Simulation summary

| Formula | Space group | Case | Theory | Result |
|---|---|---|---|---|
| W7Mo2 | P-3m1, trigonal | - | PBEsol | volume 15.6 Å³ per atom |
| PdRb2O2 | Immm, orthorhombic | - | PBEsol | static permittivity 9.9 |
| CH7N7O4 | Pc, monoclinic | +3.6% biaxial (001) strain at constant perpendicular cell length | HLE16 | calculated smallest direct gap 2.732 eV |
| MgCsP | P4/nmm, tetragonal | - | r2SCAN+D4 | energy of formation -0.78 eV per atom |
| PtNiK4Se4 | Cm, monoclinic | - | SevenNet-l3i5 (machine-learned potential) | shear modulus (Hill average) 10.36 GPa; Young's modulus (Hill average) 27.62 GPa; Poisson's ratio (Hill average) 0.333; longitudinal speed of sound in a polycrystal 3.105 km/s; transverse speed of sound in a polycrystal 1.553 km/s; elastic Debye temperature 170.7 K |
| Hg2Zn3S4Se | I-4m2, tetragonal | - | PET-OMat-S (machine-learned potential) | elastic constant C44 20.18 GPa; Poisson's ratio (Hill average) 0.347; longitudinal speed of sound in a polycrystal 3.850 km/s; transverse speed of sound in a polycrystal 1.863 km/s; elastic Debye temperature 218.1 K |
| Ca2Au2Ag3 | C2/m | - | PET-MAD-S 1.6 (machine-learned potential) | bulk modulus 63 GPa |
| NbTaMo2As6 | Cm, monoclinic | at 3 GPa | PET-MAD-S 1.6 (machine-learned potential) | volume 17.9 Å³ per atom |